Computed values

1. Li2TlGaTe4 (space group No. 82): r2SCAN+D3(BJ) directionally averaged hole effective mass (harmonic mean) 0.414 m₀
2. bixbyite In2O3 (space group Ia-3), +1.5% biaxial strain in the (111) plane: PET-MAD-S 1.6+D3(BJ) (machine-learned potential) strain-induced change in total energy 4.650 meV per atom, average of the two in-plane principal stresses (tension taken as positive) 3.746 GPa
3. Na2In4I3Cl3 (space group C2): r²SCAN (remark: doubtful) m_e* 0.43 m₀
4. MnRh2Ga (space group No. 225), [001] axis strained uniaxially by -1.5%: HSE06 cell volume per atom 13.8 Å^3/atom
5. wurtzite BP: HSE06 softest optical mode frequency at q = 0 (negative if unstable) 222.9 1/cm
6. NaSrLaBr6 (space group No. 143): DD-RSH-CAM calculated band gap E_g 6.37 eV
7. TaRu2Cu (space group No. 119): rev-vdW-DF2 (remark: doubtful: it includes the strain energy of another functional's geometry) E_f -0.03 eV per atom
8. NaTlInNbTe4 (space group I222): r²SCAN softest optical mode frequency at q = 0 (negative if unstable) 23.56 1/cm
9. Ti3Se3S2Te (space group No. 1): r2SCAN+rVV10 E_f -1.32 eV per atom
10. HfTiMnRu (space group No. 99): WC magnetization M 0.13 μ_B/atom
11. CaAlInO4 (space group P21/m): MACE-MPA-0 (machine-learned potential) G_VRH 32.76 GPa, Hill-averaged Young's modulus 83.81 GPa, maximum zone-centre vibrational frequency of the computational cell 636.4 1/cm, mixing energy relative to CaAl2O4 and CaIn2O4 in the P21/m structure 30.58 meV per atom, ν_H 0.279, isotropic aggregate V_P 4.850 km/s
12. Sc2GeTe (space group P63/mmc): MACE-MPA-0 (machine-learned potential) E_f -1.06 eV per atom
13. Pb3CdS2Se2 (space group R3m): PBEsol softest optical mode frequency at q = 0 (negative if unstable) 40.62 1/cm
14. Zr2TeSe3Cl4 (space group No. 8): rVV10 E_f -1.38 eV per atom
15. CaLiYIn (space group No. 216): SevenNet-l3i5 (machine-learned potential) cell volume per atom 27.1 Å^3/atom
16. La3Bi6SbAs2 (space group No. 12), +1% biaxial strain in (010), no Poisson relaxation: r²SCAN softest optical mode frequency at q = 0 (negative if unstable) 16.27 1/cm
17. Ga7N3Sb4 (space group No. 146): optB88-vdW (remark: doubtful: it includes the strain energy of another functional's geometry) E_f -0.03 eV per atom
18. MgSc2GeO6 (space group No. 164), +1.6% biaxial strain in (0001), no Poisson relaxation: SevenNet-l3i5 (machine-learned potential) strain-induced change in total energy 5.921 meV per atom, average of the two in-plane principal stresses (tension taken as positive) 4.556 GPa
19. SrMg6In2 (space group No. 123): HSE06 E_f -0.17 eV per atom
20. ordered NiSn1.25Ge0.75 (space group No. 215), [001] axis strained uniaxially by +0.8%: LDA cell volume per atom 17.6 Å^3/atom
21. Ni4GaAs3 (space group No. 187): PET-OMat-S (machine-learned potential) cell volume per atom 14.3 Å^3/atom
22. SrAgIBr5 (space group No. 1): PET-OMAD-S (machine-learned potential) cell volume per atom 36.5 Å^3/atom
23. Cd2Ge (space group No. 225): LDA electronic DOS in a window of about ±0.2 eV centered on the Fermi energy 0.243 states/eV per atom, mean magnitude of the group velocity on the Fermi surface 9.700 10⁵ m/s, G_VRH 10.55 GPa, Hill-averaged Young's modulus 30.00 GPa, elastic stiffness coefficient c11 74.58 GPa, elastic stiffness coefficient c12 57.79 GPa
24. Ta5Ru (space group No. 65): optB88-vdW electronic DOS in a window of about ±0.2 eV centered on the Fermi energy 0.805 states/eV per atom